Computed values

According to PET-MAD, by classical dynamics at 300 K, GeSi2O6 [Cm] (temperature: 1200) has a coefficient of linear thermal expansion (CLTE) at 300 K from MD simulations using a universal machine-learning potential of 15.1 ×10⁻⁶ K⁻¹.
At the PET-OMat, by classical dynamics at 300 K level, VThO4 [I4_1/amd] (temperature: 1200) shows a coefficient of linear thermal expansion (CLTE) at 300 K from MD simulations using a universal machine-learning potential of 4.0 ×10⁻⁶ K⁻¹.